Simulation summary

reaction 1/2 [Cu(Me-amd)]2(g) + 7/6 [AlI3]2(g) + 7/2 H2(g) → CuAl2(s) + 1/3 AlH2(Me-amd)(g) + 2/3 CH3CHNCH3(g) + 2/3 HCN(g) + 7 HI(g), Me-amd: N,N'-dimethylacetamidinate by r²SCAN+rVV10//rev-vdW-DF2 (remark: this method missed its lab check, putting depositions too far uphill) => ΔE_el for the reaction 8.03 eV, free energy of reaction, ΔG_r, at 200 °C and a partial pressure of 1 bar for each gas 4.93 eV, free energy of reaction, ΔG_r, at 300 °C and a partial pressure of 1 bar for each gas 4.37 eV, free energy of reaction, ΔG_r, at 400 °C and a partial pressure of 1 bar for each gas 3.82 eV
HfZrO4 [Pc], C on O's site next to Ga on Hf's site, polar orthorhombic phase, Hf and Zr in alternate (001) planes, charge +3, on the O site with 2 Zr at 2.04 to 2.16 Å and 1 Hf at 2.13 Å by DFT (r2SCAN) (remark: such values missed their lab check) => initial-state O 1s core-level binding energy shift relative to the pristine crystal for an atom 3.0 Å from the defect center 0.50 eV, O 1s core-electron binding energy shift ΔCEBE referenced to defect-free bulk (initial-state model, mean of 2 atoms at a distance of 3.4 Å from the defect centre) 0.53 eV, initial-state O 1s core-level binding energy shift relative to the pristine crystal for an atom 3.9 Å from the defect center 0.76 eV, initial-state O 1s core-level binding energy shift relative to the pristine crystal for an atom 5.0 Å from the defect center 0.65 eV, initial-state O 1s core-level binding energy shift relative to the pristine crystal for an atom 5.3 Å from the defect center 0.77 eV
Zn2SnO4 (P4122) with Ta on 12.5% of the Sn sites (1.5×10²¹ cm⁻³), periodic array of neutral dopants, at the undoped r2SCAN lattice, site symmetry 2 by DFT (r2SCAN) (remark: not checked against measurements) => average distance from Ta to its nearest neighbors 2.009 Å, length of the shortest bond to tantalum 1.919 Å, longest first-neighbour distance around the tantalum atom 2.106 Å, displacement Δr of Ta relative to the host lattice site 0.08 Å, mean nearest-neighbour distance at the substitution site in the pristine host 2.076 Å
4H-SiC [P6₃mc, hexagonal], Ge-Be pair (Ge_Si–Be_Si), 4H polytype, charge -1, spin 1/2, on the hexagonal site of Si and the hexagonal site of Si, about C1 symmetry, nucleus: Si with 4 C at 1.86 to 1.90 Å, 1.86 Å from the atom with the most spin by r²SCAN on HSE06 geometries (remark: the isotropic part lacks core polarization) => isotropic hyperfine constant a(²⁹Si) 26.4 MHz, ²⁹Si dipolar hyperfine coupling T (A∥ = a_iso + 2T) -1.30 MHz
amorphous oxide of In and Ga in the atomic ratio 2:1, In atom (bonded to 6 O at 2.09 to 2.53 Å), no defects, quench #6 by HSE06 on r²SCAN geometries (remark: such values missed their lab check, which had only other elements; a learned potential made the glass) => QCC C_Q for In-115 -220 MHz
reaction Rh(acac)(cod)* + O* → Rh(acac)* + cyclo[CH(O)CH2CH2CHCHCH2CH2CH]* on Rh(211), acac: acetylacetonate, cod: 1,5-cyclooctadiene by optB88-vdW//rev-vdW-DF2 (remark: this method puts whole depositions too far uphill) => ΔE_rxn (species adsorbed separately) 0.20 eV
Li-Al co-doped wurtzite ZnO with 16.7% Li and 16.7% Al on the cation sites, cell relaxed to zero stress, single Zn₃₂Li₈Al₈O₄₈ SQS, all units switched together via the layered hexagonal phase by r²SCAN+rVV10 (remark: not checked against measurements) => switching barrier E_b 70.3 meV per formula unit, energy of the switched state referenced to the as-built state, dopants staying on the same sites 3.7 meV per formula unit, spontaneous polarization P_s (half the switched charge along c) 86.9 μC/cm²
alpha-quartz SiO2 [P3221], Al on Si's site next to interstitial Na, in its lowest form at each charge by DFT (r2SCAN) (remark: the supercell may bias an open shell's anisotropy; not checked against measurements) => linear strain dependence of the formation energy under in-plane biaxial tension on (001), defect charge +1, Fermi level pinned at the valence band edge -119 meV/%, minimum ∂E_form/∂ε over orientations, uniaxial tension along [100] with lateral relaxation, charge state +1, Fermi level at E_v -81 meV/%, max ∂E_form/∂ε for [100] uniaxial stress, tension positive, maximum taken over orientations, charge state q = +1, ε_F = VBM 5 meV/%